We ran r²SCAN on a Ga atom (neighbours O at 1.83, 1.87, 1.88 and 2.34 Å; H at 1.69 Å; nearest metal Ga at 2.93 Å; 1.69 Å from the defect) at an O vacancy holding one H (charge +1; as H on metal; the missing O was bonded to 1 In, 1 Ga and 2 Zn; nearest metals Ga at 1.9 Å, Zn at 2.0 Å, In at 2.3 Å, Zn at 2.6 Å and Ga at 3.5 Å) in low-density amorphous InGaZnO<sub>4</sub> (5.53 g/cm³) (remark: not checked against measurements; a learned potential made the glass; without the cell's charged background, about 0.2 eV higher per unit of positive charge; with the core hole its sign may differ) and found that its initial-state contribution to the Ga 1s binding energy shift from the average over Ga atoms in the defect-free film is 0.58 eV and its initial-state Ga 1s core-level shift (CLS) from the same atom's binding energy in the pristine structure is 0.56 eV.